Calculated properties

θ-Al2O3 (C2/m), F on O's site next to N on O's site, charge +1, spin 1/2, on the O site with 3 Al at a mean 1.83 Å and the O site with 3 Al at a mean 1.79 Å, about C1 symmetry, nucleus: O with 3 Al at 1.76 to 1.89 Å, 2.72 Å from the atom with the most spin | HSE06 hybrid DFT | isotropic ¹⁷O HFCC -2.29 MHz | anisotropic part b of the ¹⁷O hyperfine interaction (A∥ = a_iso + 2b) -2.78 MHz | quadrupolar coupling constant χ of oxygen-17 3.31 MHz | asymmetry parameter η 0.15 | spin density integrated over the atom's Voronoi cell 0.013 electrons | spin-up minus spin-down p occupation in the atom's PAW sphere 0.012 electrons
HfZrO4 (hafnium zirconate) (#7), Ti_{Hf}-H_{i} pair, polar orthorhombic phase, Hf and Zr in alternate (001) planes, charge -3, spin 1, about C1 symmetry, nucleus: O with 2 Zr at 2.05 to 2.33 Å, 1 H at 2.15 Å, 1 Hf at 2.17 Å and 1 Ti at 2.26 Å, 2.26 Å from the atom with the most spin | HSE06 hybrid DFT | isotropic ¹⁷O HFCC 1.88 MHz | anisotropic part b of the ¹⁷O hyperfine interaction (A∥ = a_iso + 2b) -0.45 MHz | quadrupolar coupling constant χ of oxygen-17 0.65 MHz | asymmetry parameter η 0.41 | spin density integrated over the atom's Voronoi cell 0.027 electrons | spin-up minus spin-down s occupation in the atom's PAW sphere -0.001 electrons
monoclinic ZrO2 (P21/c), Al on Zr's site next to Si on Zr's site, charge 0, spin 1/2, about C1 symmetry, nucleus: O with 1 O at 2.12 Å and 3 Zr at 2.16 to 2.22 Å, with the most spin | PBEsol on HSE06 geometries (remark: a lower, rearranged state exists) | isotropic ¹⁷O HFCC -56.4 MHz | anisotropic part b of the ¹⁷O hyperfine interaction (A∥ = a_iso + 2b) -76.3 MHz | quadrupolar coupling constant χ of oxygen-17 -6.30 MHz | spin density integrated over the atom's Voronoi cell 0.487 electrons
ZnO (zinc monoxide), Ag_{Zn}-Vac_{Zn} pair, charge -2, spin 1/2, about Cs symmetry, nucleus: O with 2 Zn at 1.89 Å and 1 Ag at 1.97 Å, 1.97 Å from the atom with the most spin | PBEsol on HSE06 geometries | isotropic ¹⁷O HFCC -11.0 MHz | anisotropic part b of the ¹⁷O hyperfine interaction (A∥ = a_iso + 2b) -33.4 MHz | spin density integrated over the atom's Voronoi cell 0.216 electrons
quartz (silicon(IV) oxide) (#154), Hf_{Si}-S_{O} pair, charge +3, spin 1/2, about C1 symmetry, nucleus: O with 1 Si at 1.66 Å and 1 Hf at 1.89 Å, 2.93 Å from the atom with the most spin | DD-PBE0 on HSE06 geometries | isotropic ¹⁷O HFCC -7.82 MHz | anisotropic part b of the ¹⁷O hyperfine interaction (A∥ = a_iso + 2b) -2.40 MHz | quadrupolar coupling constant χ of oxygen-17 -3.17 MHz | spin density integrated over the atom's Voronoi cell 0.019 electrons
monoclinic hafnium(IV) oxide, C_{O}-Cu_{i} pair, charge 0, spin 1/2, on the O site with 4 Hf at a mean 2.20 Å, about C1 symmetry, nucleus: O with 1 Cu at 1.98 Å and 3 Hf at 2.11 to 2.20 Å, 3.04 Å from the atom with the most spin | PBEsol on HSE06 geometries | isotropic ¹⁷O HFCC -3.57 MHz | anisotropic part b of the ¹⁷O hyperfine interaction (A∥ = a_iso + 2b) -3.94 MHz | quadrupolar coupling constant χ of oxygen-17 -2.15 MHz | spin density integrated over the atom's Voronoi cell 0.022 electrons
hexagonal lanthanum sesquioxide (#164), Hf_{La}-Sr_{La} pair, charge +1, spin 1/2, about C1 symmetry, nucleus: O with 1 O at 2.42 Å and 5 La at 2.66 to 2.81 Å, with the most spin | HSE06 hybrid DFT (remark: a lower, rearranged state exists) | isotropic ¹⁷O HFCC -58.1 MHz | anisotropic part b of the ¹⁷O hyperfine interaction (A∥ = a_iso + 2b) -111 MHz | quadrupolar coupling constant χ of oxygen-17 -13.0 MHz | asymmetry parameter η 0.05 | spin density integrated over the atom's Voronoi cell 0.746 electrons | spin-up minus spin-down s occupation in the atom's PAW sphere 0.013 electrons
monoclinic gallium sesquioxide, Hf_{Ga}-O_{i} pair, charge 0, spin 1/2, on the Ga site with 6 O at a mean 2.00 Å, about C1 symmetry, nucleus: O with 2 Ga at 1.86 to 1.92 Å, 1 Hf at 2.05 Å and 1 O at 2.05 Å, 2.05 Å from the atom with the most spin | r²SCAN on HSE06 geometries (remark: this charge is never the stable one; in a test radical the isotropic part was over 25% off the all-electron value) | isotropic ¹⁷O HFCC -60.5 MHz | anisotropic part b of the ¹⁷O hyperfine interaction (A∥ = a_iso + 2b) -47.3 MHz
bixbyite yttrium sesquioxide, F_{O}-H_{i} pair, charge -1, spin 1/2, about C1 symmetry, nucleus: O with 4 Y at 2.22 to 2.30 Å, 4.05 Å from the atom with the most spin | DD-PBE0 on HSE06 geometries | isotropic ¹⁷O HFCC -15.3 MHz | anisotropic part b of the ¹⁷O hyperfine interaction (A∥ = a_iso + 2b) -3.57 MHz | spin density integrated over the atom's Voronoi cell 0.065 electrons
zircon-type hafnium(IV) silicate, B_{Si}-F_{O} pair, charge -1, spin 1/2, about Cs symmetry, nucleus: O with 1 Si at 1.65 Å and 2 Hf at 2.10 to 2.11 Å, 2.66 Å from the atom with the most spin | PBEsol on HSE06 geometries (remark: this charge is never the stable one) | isotropic ¹⁷O HFCC -60.0 MHz | anisotropic part b of the ¹⁷O hyperfine interaction (A∥ = a_iso + 2b) -6.57 MHz | quadrupolar coupling constant χ of oxygen-17 -2.27 MHz | spin density integrated over the atom's Voronoi cell 0.053 electrons
rutile titanium(IV) oxide (#136), Ir_{Ti}, charge +3, spin 1, about D2h symmetry, nucleus: O with 3 Ti at 1.94 to 2.00 Å, 4.56 Å from the atom with the most spin, mean of 8 alike | DD-PBE0 on HSE06 geometries (remark: the ground state is unsure) | isotropic ¹⁷O HFCC -0.24 MHz | anisotropic part b of the ¹⁷O hyperfine interaction (A∥ = a_iso + 2b) -0.49 MHz | spin density integrated over the atom's Voronoi cell 0.005 electrons
ZrSiO4 (I41/amd), Y on Zr's site next to Y on Zr's site, charge -1, spin 1/2, about Cs symmetry, nucleus: O with 1 Si at 1.61 Å, 1 Y at 2.23 Å and 1 Zr at 2.23 Å, 2.97 Å from the atom with the most spin, mean of 2 alike | HSE06 hybrid DFT | isotropic ¹⁷O HFCC -3.61 MHz | anisotropic part b of the ¹⁷O hyperfine interaction (A∥ = a_iso + 2b) -4.15 MHz | spin density integrated over the atom's Voronoi cell 0.022 electrons | spin-up minus spin-down s occupation in the atom's PAW sphere 0.001 electrons | spin-up minus spin-down p occupation in the atom's PAW sphere 0.020 electrons
MgO (magnesium monoxide), Cr_{Mg}, charge +2, spin 1, about C2h symmetry, nucleus: O with 1 Cr at 1.98 Å and 5 Mg at 2.12 to 2.27 Å, 1.98 Å from the atom with the most spin, mean of 2 alike | DD-PBE0 on HSE06 geometries | isotropic ¹⁷O HFCC 0.19 MHz | anisotropic part b of the ¹⁷O hyperfine interaction (A∥ = a_iso + 2b) 2.78 MHz | quadrupolar coupling constant χ of oxygen-17 -3.37 MHz | spin density integrated over the atom's Voronoi cell 0.025 electrons